Computed values

## VMoN2 (space group P63/mmc)
r²SCAN results
shear modulus: 169 GPa
Young's modulus: 425 GPa

## TaReB (space group No. 51)
revTPSS results
shear modulus: 206 GPa
Young's modulus: 514 GPa

## Gd3In5O12 (space group P31m)
r²SCAN results
shear modulus: 58 GPa
Young's modulus: 154 GPa

## YCoC (space group No. 131)
r²SCAN results
shear modulus: 67 GPa
Young's modulus: 173 GPa